Relaxed structures from a DFT study of Ni at the Σ13 (431)[-111] symmetric tilt grain boundary in fcc Cu

They can include metastable forms and reference structures, such as a clean host or a free molecule. Learned potentials proposed many of the starting structures, and made any amorphous part.

A periodic cell (203 Cu and 1 Ni atoms), relaxed in r2SCAN with the first 30 atoms held:
204
Lattice="8.2576 5.2632 0 -2.0644 10.5264 0 0 0 24.3957" pbc="T T T"
Cu -0.011 1.46 0
Cu 4.099 2.841 0
Cu 1.796 4.2 0
Cu 4.048 5.269 0
Cu 2.053 6.723 0
Cu -0.03 8.105 0
Cu 6.164 8.105 0
Cu 3.86 9.463 0
Cu -0.081 10.531 0
Cu 6.112 10.532 0
Cu 4.118 11.986 0
Cu 5.925 14.727 0
Cu 0.014 5.767 1.167
Cu 6.208 5.767 1.167
Cu 2.079 11.029 1.167
Cu 2.089 2.034 1.319
Cu 4.154 7.297 1.319
Cu 6.218 12.56 1.319
Cu -0.046 3.351 1.593
Cu 2.018 8.614 1.593
Cu 4.084 13.877 1.593
Cu -0.046 3.351 22.803
Cu 2.018 8.614 22.803
Cu 4.084 13.877 22.803
Cu 2.089 2.034 23.076
Cu 4.154 7.297 23.076
Cu 6.218 12.56 23.076
Cu 0.014 5.767 23.229
Cu 6.208 5.767 23.229
Cu 2.079 11.029 23.229
Cu 4.133 4.71 2.216
Cu 0.003 9.972 2.216
Cu 6.197 9.973 2.215
Cu 0.051 0.907 2.395
Cu 2.115 6.17 2.394
Cu 4.179 11.434 2.394
Cu 0.012 7.606 2.753
Cu 6.205 7.606 2.751
Cu 2.077 12.869 2.752
Cu 2.032 3.764 3.071
Cu 4.096 9.027 3.07
Cu 6.16 14.289 3.071
Cu 0.019 5.157 3.516
Cu 6.212 5.157 3.516
Cu 2.083 10.42 3.516
Cu 2.085 1.346 3.806
Cu 4.149 6.609 3.806
Cu 6.213 11.872 3.806
Cu 0.001 2.74 4.137
Cu 2.065 8.003 4.139
Cu 4.13 13.266 4.14
Cu 4.118 4.144 4.568
Cu -0.011 9.408 4.568
Cu 6.182 9.407 4.566
Cu 0.014 0.315 4.864
Cu 2.078 5.581 4.865
Cu 4.143 10.841 4.864
Cu 0.012 6.996 5.215
Cu 6.206 6.995 5.213
Cu 2.077 12.258 5.216
Cu 2.057 3.148 5.569
Cu 4.12 8.41 5.571
Cu 6.185 13.672 5.571
Cu 0 4.555 5.936
Cu 6.194 4.554 5.939
Cu 2.065 9.818 5.939
Cu 4.133 5.993 6.264
Cu 0.004 11.256 6.264
Cu 6.197 11.254 6.263
Cu 0.01 2.136 6.627
Cu 2.074 7.402 6.633
Cu 4.138 12.66 6.632
Cu 4.121 3.548 6.988
Cu -0.008 8.814 6.989
Cu 6.183 8.813 6.986
Cu 2.055 4.968 7.334
Cu 4.119 10.231 7.335
Cu 6.189 15.494 7.336
Cu 0.013 6.4 7.636
Cu 6.208 6.4 7.636
Cu 2.078 11.661 7.643
Cu 2.067 2.546 8.055
Cu 4.128 7.81 8.061
Cu 6.191 13.068 8.06
Cu -0.016 3.938 8.393
Cu 6.179 3.937 8.394
Cu 2.049 9.213 8.402
Cu 4.119 5.384 8.683
Cu 0.005 10.656 8.69
Cu 6.178 10.65 8.684
Cu 0.04 1.517 9.12
Cu 2.102 6.781 9.127
Cu 4.151 12.037 9.134
Cu 4.122 2.919 9.446
Cu -0.008 8.2 9.443
Cu 6.182 8.2 9.441
Cu 2.023 4.372 9.803
Cu 4.077 9.65 9.813
Cu 6.156 14.903 9.802
Cu 0.008 5.833 9.994
Cu 6.204 5.835 9.995
Ni 2.065 11.091 10.002
Cu 2.117 1.919 10.583
Cu 4.179 7.189 10.591
Cu 6.245 12.45 10.587
Cu -0.022 3.243 10.87
Cu 2.044 8.524 10.864
Cu 4.112 13.781 10.862
Cu 4.122 4.77 11.027
Cu -0.001 10.04 11.029
Cu 6.185 10.03 11.03
Cu 0.265 1.065 12.148
Cu 2.325 6.327 12.123
Cu 4.377 11.583 12.083
Cu 2.088 12.941 12.137
Cu 2.071 3.8 12.193
Cu 0.076 5.258 12.21
Cu 6.273 5.256 12.212
Cu 0.027 7.686 12.168
Cu 6.217 7.684 12.18
Cu 4.133 9.064 12.2
Cu 2.139 10.523 12.209
Cu 6.203 14.332 12.19
Cu 4.101 4.74 13.361
Cu -0.029 10.01 13.363
Cu 6.16 10.01 13.362
Cu -0.036 3.216 13.509
Cu 2.026 8.475 13.507
Cu 4.086 13.726 13.496
Cu 2.101 1.899 13.775
Cu 4.156 7.157 13.773
Cu 6.217 12.42 13.76
Cu -0.024 5.809 14.421
Cu 6.169 5.81 14.421
Cu 2.044 11.067 14.423
Cu 1.998 4.347 14.586
Cu 4.06 9.606 14.591
Cu 6.121 14.872 14.581
Cu 4.104 2.909 14.945
Cu -0.031 8.174 14.942
Cu 6.166 8.175 14.945
Cu 0.02 1.492 15.261
Cu 2.082 6.755 15.266
Cu 4.149 12.018 15.266
Cu 4.093 5.363 15.709
Cu -0.036 10.626 15.709
Cu 6.157 10.627 15.71
Cu -0.034 3.911 16
Cu 2.027 9.171 16.001
Cu 4.094 14.436 15.996
Cu 2.051 2.519 16.328
Cu 4.115 7.781 16.331
Cu 6.179 13.046 16.325
Cu -0.001 6.379 16.764
Cu 6.193 6.378 16.764
Cu 2.064 11.642 16.765
Cu 2.037 4.943 17.059
Cu 4.101 10.206 17.061
Cu 6.165 15.47 17.057
Cu 4.105 3.53 17.408
Cu -0.026 8.792 17.408
Cu 6.169 8.792 17.409
Cu -0.001 2.116 17.763
Cu 2.063 7.379 17.765
Cu 4.128 12.643 17.765
Cu 4.12 5.973 18.131
Cu -0.008 11.236 18.13
Cu 6.185 11.237 18.13
Cu -0.013 4.534 18.46
Cu 6.18 4.534 18.458
Cu 2.051 9.797 18.46
Cu 2.046 3.128 18.823
Cu 4.11 8.391 18.825
Cu 6.175 13.654 18.823
Cu 0.004 6.979 19.181
Cu 6.197 6.979 19.181
Cu 2.069 12.243 19.182
Cu 0.005 0.3 19.528
Cu 2.07 5.563 19.53
Cu 4.134 10.827 19.53
Cu 4.11 4.13 19.83
Cu -0.02 9.394 19.83
Cu 6.174 9.394 19.83
Cu -0.005 2.724 20.257
Cu 2.06 7.987 20.258
Cu 4.124 13.251 20.258
Cu 2.079 1.331 20.59
Cu 4.144 6.595 20.591
Cu 6.207 11.858 20.59
Cu 0.012 5.145 20.881
Cu 6.206 5.145 20.881
Cu 2.077 10.408 20.881
Cu 2.027 3.754 21.321
Cu 4.09 9.017 21.322
Cu 6.156 14.28 21.321
Cu 0.009 7.597 21.64
Cu 6.203 7.597 21.64
Cu 2.074 12.86 21.641
Cu 0.049 0.898 22.004
Cu 2.113 6.161 22.004
Cu 4.178 11.424 22.004
Cu 4.127 4.698 22.183
Cu -0.002 9.961 22.183
Cu 6.191 9.961 22.183

A periodic cell (203 Cu and 1 Ni atoms), relaxed in r2SCAN with the first 30 atoms held:
204
Lattice="8.2576 5.2632 0 -2.0644 10.5264 0 0 0 24.3957" pbc="T T T"
Cu -0.011 1.46 0
Cu 4.099 2.841 0
Cu 1.796 4.2 0
Cu 4.048 5.269 0
Cu 2.053 6.723 0
Cu -0.03 8.105 0
Cu 6.164 8.105 0
Cu 3.86 9.463 0
Cu -0.081 10.531 0
Cu 6.112 10.532 0
Cu 4.118 11.986 0
Cu 5.925 14.727 0
Cu 0.014 5.767 1.167
Cu 6.208 5.767 1.167
Cu 2.079 11.029 1.167
Cu 2.089 2.034 1.319
Cu 4.154 7.297 1.319
Cu 6.218 12.56 1.319
Cu -0.046 3.351 1.593
Cu 2.018 8.614 1.593
Cu 4.084 13.877 1.593
Cu -0.046 3.351 22.803
Cu 2.018 8.614 22.803
Cu 4.084 13.877 22.803
Cu 2.089 2.034 23.076
Cu 4.154 7.297 23.076
Cu 6.218 12.56 23.076
Cu 0.014 5.767 23.229
Cu 6.208 5.767 23.229
Cu 2.079 11.029 23.229
Cu 4.131 4.707 2.215
Cu 0.001 9.969 2.214
Cu 6.195 9.969 2.215
Cu 0.05 0.905 2.394
Cu 2.114 6.168 2.394
Cu 4.179 11.43 2.393
Cu 0.012 7.603 2.753
Cu 6.205 7.603 2.754
Cu 2.076 12.867 2.752
Cu 2.031 3.76 3.072
Cu 4.095 9.023 3.073
Cu 6.159 14.287 3.073
Cu 0.017 5.153 3.516
Cu 6.21 5.153 3.516
Cu 2.081 10.416 3.515
Cu 2.083 1.342 3.805
Cu 4.148 6.604 3.807
Cu 6.212 11.868 3.805
Cu 0 2.735 4.14
Cu 2.064 7.998 4.139
Cu 4.129 13.261 4.138
Cu 4.117 4.14 4.567
Cu -0.012 9.403 4.567
Cu 6.181 9.403 4.568
Cu 0.013 0.311 4.866
Cu 2.077 5.574 4.866
Cu 4.141 10.836 4.864
Cu 0.01 6.99 5.215
Cu 6.204 6.99 5.215
Cu 2.074 12.253 5.213
Cu 2.055 3.141 5.571
Cu 4.119 8.403 5.572
Cu 6.184 13.668 5.571
Cu -0.003 4.548 5.938
Cu 6.191 4.548 5.937
Cu 2.062 9.811 5.938
Cu 4.131 5.985 6.266
Cu 0.001 11.25 6.264
Cu 6.195 11.249 6.263
Cu 0.009 2.13 6.632
Cu 2.073 7.392 6.629
Cu 4.137 12.655 6.627
Cu 4.117 3.542 6.986
Cu -0.011 8.807 6.987
Cu 6.182 8.805 6.989
Cu 2.051 4.959 7.338
Cu 4.116 10.222 7.335
Cu 6.181 15.488 7.337
Cu 0.012 6.393 7.636
Cu 6.205 6.392 7.637
Cu 2.075 11.657 7.635
Cu 2.062 2.537 8.063
Cu 4.129 7.798 8.063
Cu 6.191 13.063 8.059
Cu -0.02 3.931 8.398
Cu 2.046 9.192 8.397
Cu 4.108 14.455 8.394
Cu 4.111 5.378 8.688
Cu -0.016 10.646 8.687
Cu 6.177 10.643 8.685
Cu 0.034 1.51 9.133
Cu 2.097 6.772 9.127
Cu 4.16 12.036 9.125
Cu 4.113 2.929 9.444
Cu -0.014 8.193 9.444
Cu 6.184 8.191 9.451
Cu 2.009 4.366 9.817
Cu 4.082 9.63 9.808
Cu 6.142 14.892 9.805
Cu -0.002 5.832 9.995
Cu 6.19 5.823 9.991
Cu 2.065 11.091 9.991
Cu 2.115 1.924 10.616
Cu 4.174 7.177 10.604
Cu 6.234 12.446 10.598
Cu -0.013 3.239 10.88
Cu 2.038 8.497 10.879
Cu 4.096 13.765 10.875
Cu 4.099 4.757 11.036
Cu -0.016 10.026 11.032
Cu 6.187 10.03 11.034
Cu 0.258 1.061 12.163
Ni 2.071 3.801 12.196
Cu 0.102 5.247 12.207
Cu 6.259 5.259 12.206
Cu 2.331 6.307 12.169
Cu 0.019 7.677 12.187
Cu 6.222 7.687 12.185
Cu 4.138 9.068 12.197
Cu 2.141 10.521 12.206
Cu 4.389 11.589 12.164
Cu 2.075 12.953 12.186
Cu 6.194 14.332 12.197
Cu 4.088 4.747 13.361
Cu -0.027 10.015 13.365
Cu 6.176 10.019 13.364
Cu -0.021 3.22 13.505
Cu 2.03 8.482 13.51
Cu 4.087 13.747 13.512
Cu 2.105 1.911 13.761
Cu 4.165 7.166 13.777
Cu 6.223 12.434 13.782
Cu -0.019 5.823 14.414
Cu 6.173 5.813 14.418
Cu 2.048 11.081 14.417
Cu 1.993 4.356 14.574
Cu 4.067 9.618 14.586
Cu 6.127 14.881 14.588
Cu 4.102 2.92 14.949
Cu -0.024 8.184 14.95
Cu 6.174 8.181 14.942
Cu 0.024 1.499 15.259
Cu 2.087 6.762 15.267
Cu 4.15 12.026 15.268
Cu 4.095 5.368 15.708
Cu -0.03 10.637 15.709
Cu 6.162 10.634 15.711
Cu -0.032 3.92 15.996
Cu 2.034 9.181 15.999
Cu 4.095 14.443 16.002
Cu 2.052 2.528 16.326
Cu 4.119 7.789 16.328
Cu 6.181 13.053 16.332
Cu 0.002 6.385 16.762
Cu 6.195 6.384 16.762
Cu 2.065 11.649 16.763
Cu 2.039 4.949 17.056
Cu 4.105 10.213 17.06
Cu 6.169 15.477 17.058
Cu 4.106 3.535 17.41
Cu -0.021 8.8 17.41
Cu 6.172 8.798 17.408
Cu 0.002 2.123 17.761
Cu 2.066 7.385 17.765
Cu 4.13 12.648 17.768
Cu 4.123 5.978 18.129
Cu -0.006 11.243 18.131
Cu 6.187 11.242 18.132
Cu -0.011 4.54 18.458
Cu 6.183 4.539 18.46
Cu 2.054 9.803 18.459
Cu 2.047 3.133 18.823
Cu 4.112 8.396 18.823
Cu 6.177 13.66 18.824
Cu 0.006 6.984 19.18
Cu 6.199 6.983 19.18
Cu 2.07 12.247 19.182
Cu 0.007 0.306 19.529
Cu 2.071 5.568 19.529
Cu 4.136 10.831 19.531
Cu 4.111 4.135 19.83
Cu -0.018 9.398 19.83
Cu 6.176 9.398 19.829
Cu -0.003 2.728 20.256
Cu 2.06 7.992 20.257
Cu 4.125 13.255 20.258
Cu 2.08 1.336 20.59
Cu 4.144 6.598 20.589
Cu 6.209 11.862 20.591
Cu 0.014 5.148 20.88
Cu 6.207 5.149 20.881
Cu 2.078 10.411 20.881
Cu 2.027 3.757 21.322
Cu 4.091 9.019 21.322
Cu 6.156 14.283 21.322
Cu 0.009 7.599 21.641
Cu 6.203 7.599 21.64
Cu 2.074 12.862 21.642
Cu 0.049 0.9 22.003
Cu 2.114 6.164 22.003
Cu 4.178 11.426 22.004
Cu 4.128 4.701 22.183
Cu -0.001 9.964 22.183
Cu 6.192 9.963 22.183

A periodic cell (203 Cu and 1 Ni atoms), relaxed in r2SCAN with the first 30 atoms held:
204
Lattice="8.2576 5.2632 0 -2.0644 10.5264 0 0 0 24.3957" pbc="T T T"
Cu -0.011 1.46 0
Cu 4.099 2.841 0
Cu 1.796 4.2 0
Cu 4.048 5.269 0
Cu 2.053 6.723 0
Cu -0.03 8.105 0
Cu 6.164 8.105 0
Cu 3.86 9.463 0
Cu -0.081 10.531 0
Cu 6.112 10.532 0
Cu 4.118 11.986 0
Cu 5.925 14.727 0
Cu 0.014 5.767 1.167
Cu 6.208 5.767 1.167
Cu 2.079 11.029 1.167
Cu 2.089 2.034 1.319
Cu 4.154 7.297 1.319
Cu 6.218 12.56 1.319
Cu -0.046 3.351 1.593
Cu 2.018 8.614 1.593
Cu 4.084 13.877 1.593
Cu -0.046 3.351 22.803
Cu 2.018 8.614 22.803
Cu 4.084 13.877 22.803
Cu 2.089 2.034 23.076
Cu 4.154 7.297 23.076
Cu 6.218 12.56 23.076
Cu 0.014 5.767 23.229
Cu 6.208 5.767 23.229
Cu 2.079 11.029 23.229
Cu 4.132 4.707 2.215
Cu 0.003 9.97 2.215
Cu 6.196 9.971 2.215
Cu 0.05 0.905 2.394
Cu 2.115 6.168 2.394
Cu 4.179 11.432 2.394
Cu 0.012 7.604 2.753
Cu 6.205 7.604 2.753
Cu 2.077 12.867 2.753
Cu 2.031 3.761 3.072
Cu 4.095 9.024 3.072
Cu 6.16 14.287 3.071
Cu 0.018 5.154 3.516
Cu 6.211 5.154 3.516
Cu 2.082 10.418 3.516
Cu 2.084 1.343 3.806
Cu 4.149 6.606 3.806
Cu 6.212 11.869 3.807
Cu 0.001 2.735 4.138
Cu 2.065 7.999 4.139
Cu 4.129 13.262 4.141
Cu 4.117 4.141 4.568
Cu -0.012 9.404 4.567
Cu 6.181 9.404 4.568
Cu 0.013 0.311 4.865
Cu 2.077 5.575 4.865
Cu 4.142 10.838 4.866
Cu 0.011 6.992 5.215
Cu 6.205 6.992 5.214
Cu 2.076 12.255 5.216
Cu 2.056 3.142 5.572
Cu 4.119 8.405 5.572
Cu 6.184 13.668 5.572
Cu -0.002 4.549 5.937
Cu 6.192 4.549 5.938
Cu 2.063 9.813 5.938
Cu 4.132 5.988 6.264
Cu 6.196 11.25 6.265
Cu 0.003 11.25 6.264
Cu 0.009 2.131 6.629
Cu 2.073 7.395 6.63
Cu 4.139 12.656 6.636
Cu 4.119 3.544 6.988
Cu -0.011 8.807 6.988
Cu 6.182 8.807 6.988
Cu 2.054 4.963 7.335
Cu 4.117 10.225 7.338
Cu 6.182 15.487 7.336
Cu 0.012 6.394 7.637
Cu 6.205 6.395 7.636
Cu 2.077 11.658 7.639
Cu 2.064 2.538 8.06
Cu 4.128 7.802 8.065
Cu 6.194 13.063 8.063
Cu -0.018 3.931 8.395
Cu 2.045 9.195 8.398
Cu 4.112 14.457 8.398
Cu 4.114 5.382 8.686
Cu -0.013 10.645 8.687
Cu 6.179 10.644 8.685
Cu 0.033 1.51 9.126
Cu 2.098 6.775 9.129
Cu 4.166 12.034 9.141
Cu 4.119 2.931 9.443
Cu -0.016 8.193 9.45
Cu 6.18 8.195 9.447
Cu 2.016 4.37 9.807
Cu 4.077 9.634 9.812
Cu 6.146 14.893 9.809
Cu -0.001 5.828 9.993
Cu 6.195 5.827 9.993
Cu 2.068 11.096 9.998
Cu 2.109 1.921 10.592
Cu 4.173 7.18 10.604
Cu 6.229 12.439 10.613
Cu -0.029 3.241 10.872
Cu 2.038 8.502 10.878
Cu 4.105 13.755 10.883
Cu 4.118 4.76 11.032
Cu -0.005 10.032 11.035
Cu 6.171 10.036 11.035
Cu 0.264 1.063 12.157
Cu 2.072 3.797 12.196
Cu 0.074 5.255 12.208
Cu 6.273 5.254 12.208
Cu 2.324 6.319 12.158
Cu 0.023 7.683 12.184
Cu 6.217 7.684 12.183
Cu 4.142 9.077 12.196
Cu 2.173 10.52 12.209
Ni 4.395 11.592 12.153
Cu 2.099 12.937 12.181
Cu 6.205 14.332 12.196
Cu 4.104 4.747 13.365
Cu -0.019 10.019 13.363
Cu 6.156 10.023 13.362
Cu -0.039 3.22 13.513
Cu 2.028 8.48 13.508
Cu 4.093 13.731 13.499
Cu 2.096 1.907 13.784
Cu 4.161 7.165 13.771
Cu 6.214 12.423 13.759
Cu -0.024 5.816 14.417
Cu 6.174 5.815 14.418
Cu 2.045 11.083 14.415
Cu 1.997 4.356 14.585
Cu 4.058 9.62 14.582
Cu 6.127 14.879 14.583
Cu 4.105 2.919 14.949
Cu -0.03 8.18 14.941
Cu 6.167 8.183 14.945
Cu 0.02 1.497 15.267
Cu 2.084 6.763 15.264
Cu 4.152 12.022 15.253
Cu 4.095 5.37 15.71
Cu -0.033 10.632 15.709
Cu 6.159 10.632 15.71
Cu -0.034 3.917 16
Cu 2.028 9.18 15.998
Cu 4.096 14.443 15.997
Cu 2.052 2.527 16.329
Cu 4.115 7.79 16.325
Cu 6.181 13.051 16.326
Cu 0 6.384 16.762
Cu 6.192 6.385 16.764
Cu 2.064 11.648 16.762
Cu 2.038 4.951 17.059
Cu 4.101 10.213 17.057
Cu 6.167 15.475 17.058
Cu 4.106 3.535 17.409
Cu -0.024 8.798 17.408
Cu 6.169 8.798 17.408
Cu 0 2.121 17.765
Cu 2.063 7.385 17.764
Cu 4.13 12.647 17.758
Cu 4.121 5.979 18.13
Cu -0.008 11.241 18.131
Cu 6.186 11.241 18.129
Cu -0.012 4.539 18.459
Cu 6.181 4.538 18.459
Cu 2.052 9.802 18.459
Cu 2.047 3.133 18.823
Cu 4.11 8.396 18.822
Cu 6.175 13.659 18.823
Cu 0.004 6.983 19.18
Cu 6.198 6.984 19.181
Cu 2.07 12.247 19.18
Cu 0.006 0.304 19.529
Cu 2.07 5.568 19.53
Cu 4.135 10.831 19.528
Cu 4.11 4.135 19.829
Cu -0.019 9.397 19.83
Cu 6.174 9.398 19.829
Cu -0.004 2.728 20.258
Cu 2.06 7.991 20.257
Cu 4.124 13.254 20.256
Cu 2.08 1.335 20.589
Cu 4.144 6.599 20.59
Cu 6.208 11.861 20.589
Cu 0.013 5.148 20.881
Cu 6.206 5.148 20.88
Cu 2.077 10.412 20.88
Cu 2.027 3.756 21.322
Cu 4.091 9.02 21.321
Cu 6.155 14.283 21.323
Cu 0.009 7.599 21.641
Cu 6.202 7.599 21.641
Cu 2.074 12.862 21.64
Cu 0.049 0.9 22.003
Cu 2.114 6.163 22.004
Cu 4.178 11.426 22.004
Cu 4.128 4.7 22.183
Cu -0.001 9.964 22.182
Cu 6.192 9.964 22.183

A periodic cell (204 Cu and 1 Ni atoms), relaxed in r2SCAN with the first 30 atoms held:
205
Lattice="8.2576 5.2632 0 -2.0644 10.5264 0 0 0 24.3957" pbc="T T T"
Cu -0.011 1.46 0
Cu 4.099 2.841 0
Cu 1.796 4.2 0
Cu 4.048 5.269 0
Cu 2.053 6.723 0
Cu -0.03 8.105 0
Cu 6.164 8.105 0
Cu 3.86 9.463 0
Cu -0.081 10.531 0
Cu 6.112 10.532 0
Cu 4.118 11.986 0
Cu 5.925 14.727 0
Cu 0.014 5.767 1.167
Cu 6.208 5.767 1.167
Cu 2.079 11.029 1.167
Cu 2.089 2.034 1.319
Cu 4.154 7.297 1.319
Cu 6.218 12.56 1.319
Cu -0.046 3.351 1.593
Cu 2.018 8.614 1.593
Cu 4.084 13.877 1.593
Cu -0.046 3.351 22.803
Cu 2.018 8.614 22.803
Cu 4.084 13.877 22.803
Cu 2.089 2.034 23.076
Cu 4.154 7.297 23.076
Cu 6.218 12.56 23.076
Cu 0.014 5.767 23.229
Cu 6.208 5.767 23.229
Cu 2.079 11.029 23.229
Cu 4.133 4.705 2.208
Cu 0.002 9.971 2.204
Cu 6.2 9.968 2.211
Cu 0.052 0.911 2.385
Cu 2.116 6.164 2.385
Cu 4.183 11.422 2.376
Cu 0.013 7.605 2.742
Cu 6.208 7.606 2.748
Cu 2.076 12.866 2.733
Cu 6.163 14.297 3.05
Cu 2.032 3.763 3.061
Cu 4.099 9.019 3.058
Cu 0.021 5.157 3.511
Cu 6.214 5.162 3.504
Cu 2.082 10.41 3.496
Cu 2.085 1.346 3.788
Cu 4.152 6.599 3.794
Cu 6.216 11.872 3.792
Cu 0.005 2.743 4.13
Cu 2.068 7.989 4.119
Cu 4.134 13.269 4.09
Cu -0.008 9.405 4.544
Cu 4.122 4.132 4.551
Cu 6.189 9.408 4.561
Cu 0.018 0.324 4.843
Cu 4.146 10.832 4.826
Cu 2.083 5.568 4.853
Cu 0.017 6.992 5.201
Cu 6.213 6.999 5.204
Cu 2.075 12.251 5.174
Cu 4.126 8.391 5.543
Cu 6.194 13.683 5.532
Cu 2.063 3.144 5.562
Cu 0.007 4.557 5.931
Cu 6.2 4.562 5.903
Cu 2.064 9.799 5.897
Cu 4.142 5.969 6.245
Cu 0.002 11.253 6.234
Cu 6.203 11.259 6.247
Cu 4.141 12.676 6.521
Cu 0.02 2.146 6.618
Cu 2.081 7.375 6.604
Cu 4.128 3.535 6.971
Cu -0.001 8.809 6.953
Cu 6.192 8.816 6.981
Cu 2.065 4.96 7.332
Cu 4.12 10.208 7.261
Cu 6.195 15.508 7.3
Cu 0.024 6.398 7.631
Cu 6.222 6.404 7.619
Cu 2.061 11.646 7.57
Cu 4.143 7.762 8.017
Cu 6.216 13.093 8.001
Cu 2.076 2.537 8.054
Cu 6.192 3.969 8.332
Cu 2.053 9.164 8.335
Cu -0.011 3.945 8.39
Cu 4.127 5.369 8.678
Cu -0.014 10.639 8.656
Cu 6.174 10.666 8.672
Cu 4.138 12.092 8.876
Cu 0.05 1.524 9.114
Cu 2.125 6.773 9.137
Cu 4.136 2.914 9.437
Cu 0.018 8.201 9.416
Cu 6.201 8.196 9.435
Cu 4.099 9.548 9.687
Cu 2.027 4.357 9.802
Cu 6.165 14.916 9.77
Cu 2.054 11.035 9.913
Cu 0.016 5.837 9.995
Cu 6.208 5.838 9.977
Cu 6.26 12.49 10.515
Cu 2.139 1.902 10.604
Cu 4.195 7.194 10.629
Cu 4.146 13.847 10.784
Cu -0.01 3.24 10.869
Cu 2.051 8.529 10.873
Cu 4.117 4.774 11.025
Cu -0.035 10.014 11.022
Cu 6.189 10.051 11.023
Ni 4.124 11.463 11.096
Cu 0.268 1.064 12.153
Cu 2.102 3.79 12.196
Cu 0.095 5.244 12.209
Cu 6.251 5.29 12.203
Cu 2.328 6.334 12.152
Cu 0.026 7.68 12.171
Cu 6.226 7.723 12.177
Cu 4.126 9.157 12.19
Cu 2.043 10.595 12.201
Cu 2.198 12.993 12.156
Cu 6.187 14.335 12.195
Cu 4.128 11.438 13.308
Cu 4.106 4.748 13.37
Cu -0.044 9.988 13.372
Cu 6.204 10.009 13.384
Cu -0.01 3.206 13.513
Cu 2.048 8.502 13.504
Cu 4.14 13.832 13.595
Cu 4.197 7.169 13.729
Cu 2.139 1.877 13.761
Cu 6.284 12.472 13.855
Cu 0.019 5.812 14.421
Cu 6.198 5.806 14.43
Cu 2.037 11.001 14.494
Cu 2.023 4.327 14.594
Cu 6.158 14.886 14.628
Cu 4.097 9.504 14.708
Cu 4.133 2.885 14.954
Cu 0.023 8.178 14.98
Cu 6.201 8.161 14.962
Cu 0.05 1.497 15.276
Cu 2.133 6.751 15.25
Cu 4.141 12.07 15.528
Cu 4.122 5.342 15.716
Cu -0.022 10.615 15.739
Cu 6.173 10.641 15.726
Cu -0.014 3.916 16.005
Cu 2.053 9.137 16.063
Cu 4.124 14.468 16.065
Cu 2.075 2.511 16.335
Cu 4.146 7.733 16.379
Cu 6.219 13.07 16.39
Cu 0.026 6.378 16.771
Cu 6.222 6.379 16.781
Cu 2.061 11.622 16.827
Cu 2.062 4.938 17.06
Cu 4.117 10.182 17.133
Cu 6.192 15.486 17.097
Cu 4.125 3.513 17.424
Cu -0.001 8.792 17.445
Cu 6.191 8.796 17.417
Cu 0.02 2.126 17.776
Cu 2.083 7.356 17.792
Cu 4.143 12.658 17.877
Cu 4.142 5.948 18.149
Cu 6.201 11.242 18.147
Cu 0.002 11.236 18.161
Cu 0.005 4.538 18.465
Cu 6.199 4.544 18.495
Cu 2.062 9.781 18.502
Cu 2.062 3.127 18.832
Cu 4.126 8.371 18.853
Cu 6.195 13.667 18.864
Cu 0.017 6.977 19.195
Cu 6.213 6.983 19.191
Cu 2.075 12.235 19.222
Cu 2.084 5.553 19.541
Cu 0.018 0.31 19.553
Cu 4.146 10.818 19.569
Cu 4.122 4.119 19.845
Cu 6.189 9.395 19.836
Cu -0.009 9.393 19.854
Cu 0.006 2.729 20.265
Cu 2.068 7.976 20.278
Cu 4.135 13.255 20.307
Cu 2.086 1.334 20.608
Cu 4.153 6.585 20.603
Cu 6.216 11.86 20.604
Cu 0.021 5.146 20.886
Cu 6.214 5.151 20.894
Cu 2.082 10.399 20.902
Cu 2.032 3.754 21.331
Cu 4.099 9.01 21.334
Cu 6.162 14.289 21.344
Cu 6.208 7.598 21.645
Cu 0.013 7.597 21.651
Cu 2.076 12.859 21.66
Cu 0.053 0.902 22.014
Cu 2.118 6.155 22.014
Cu 4.183 11.414 22.022
Cu 4.13 4.695 22.19
Cu 0 9.962 22.194
Cu 6.198 9.96 22.186
